First-principles data

1. InGaZnO4 (P2/m), O–W defect pair (O_i–W_In), row-ordered Ga/Zn, charge state +3, at the In site coordinated by 6 O (2.17–2.23 Å) and the O site coordinated by 1 Ga (1.94 Å) and 3 In (2.21–2.23 Å): r2SCAN Bader charge of Ga (one atom 3.3 Å from the defect's centre) 1.95 e, Bader charge of In (one atom 3.4 Å from the defect's centre) 1.95 e, Bader charge of O (one atom 4.1 Å from the defect's centre) -1.28 e, Bader charge of O (one atom 5.9 Å from the defect's centre) -1.29 e, Bader charge of O (one atom 6.0 Å from the defect's centre) -1.30 e